Computed values

orthorhombic Ca₂NiRh₄B₄ in Fmmm, #69 | DFT-r2SCAN | calcium electric field gradient (V_zz) -3.80 ×10²¹ V/m² | η of the EFG at Ca 0.69 | magnitude of e²qQ/h at the Ca site 3.75 MHz | highest pure quadrupole resonance frequency of calcium 0.764 MHz | nickel electric field gradient (V_zz) -2.04 ×10²¹ V/m² | η of the EFG at Ni 0.37
cubic DyGa₃ in Pm3̄m, #221 | DFT-r2SCAN | dysprosium electric field gradient (V_zz) 0.00 ×10²¹ V/m² | gallium electric field gradient (V_zz) 7.44 ×10²¹ V/m² | η of the EFG at Ga 0.00 | magnitude of e²qQ/h at the Ga site 30.8 MHz | highest pure quadrupole resonance frequency of gallium 15.4 MHz
monoclinic RaSiO₂(OH)₂ in P2₁/c, #14 | DFT-r2SCAN | radium electric field gradient (V_zz) 21.7 ×10²¹ V/m² | η of the EFG at Ra 0.98 | silicon electric field gradient (V_zz) -4.20 ×10²¹ V/m² | η of the EFG at Si 0.92
ScPSe2S2 in P-1 | r2SCAN+rVV10 | scandium electric field gradient (V_zz) 1.69 ×10²¹ V/m² | η of the EFG at Sc 0.94 | magnitude of e²qQ/h at the Sc site 9.01 MHz | highest pure quadrupole resonance frequency of scandium 1.75 MHz | phosphorus electric field gradient (V_zz) -1.33 ×10²¹ V/m² | η of the EFG at P 0.37
triclinic MgV₂O₂(PO₄)₂ in P1, #1 | r2SCAN+U | magnesium electric field gradient (V_zz) 2.15 ×10²¹ V/m² | η of the EFG at Mg 0.93 | magnitude of e²qQ/h at the Mg site 10.4 MHz | highest pure quadrupole resonance frequency of magnesium 2.77 MHz
rhombohedral Sc₄Zn₃Si in R3̄m, #166 | DFT-r2SCAN | silicon electric field gradient (V_zz) -0.34 ×10²¹ V/m² | η of the EFG at Si 0.00
Sr10Mg5W2Mo3O30 in C2/m | DFT-r2SCAN | tungsten electric field gradient (V_zz) 1.50 ×10²¹ V/m² | η of the EFG at W 0.68
orthorhombic CaMo₂B₆ in Immm, #71 | DFT-r2SCAN | calcium electric field gradient (V_zz) -1.57 ×10²¹ V/m² | η of the EFG at Ca 0.04 | magnitude of e²qQ/h at the Ca site 1.55 MHz | highest pure quadrupole resonance frequency of calcium 0.332 MHz | molybdenum electric field gradient (V_zz) 7.02 ×10²¹ V/m² | η of the EFG at Mo 0.18
rhombohedral La₃BiO₆ in R3̄, #148 | DFT-r2SCAN | lanthanum electric field gradient (V_zz) -13.8 ×10²¹ V/m² | η of the EFG at La 0.43 | magnitude of e²qQ/h at the La site 68.5 MHz | highest pure quadrupole resonance frequency of lanthanum 14.4 MHz
arsenopyrite-type RhP2 in P21/c | DFT-r2SCAN | rhodium electric field gradient (V_zz) 7.80 ×10²¹ V/m² | η of the EFG at Rh 0.91
orthorhombic Mg₁₄HfSn in Amm2, #38 | DFT-r2SCAN | hafnium electric field gradient (V_zz) -3.24 ×10²¹ V/m² | η of the EFG at Hf 0.16 | magnitude of e²qQ/h at the Hf site 264 MHz | highest pure quadrupole resonance frequency of hafnium 56.4 MHz | tin electric field gradient (V_zz) -17.0 ×10²¹ V/m² | η of the EFG at Sn 0.36
K(NH3)2S in C2/c | r2SCAN+rVV10 | potassium electric field gradient (V_zz) -1.71 ×10²¹ V/m² | η of the EFG at K 0.79 | magnitude of e²qQ/h at the K site 2.50 MHz | highest pure quadrupole resonance frequency of potassium 1.37 MHz | nitrogen electric field gradient (V_zz) -7.32 ×10²¹ V/m² | η of the EFG at N 0.13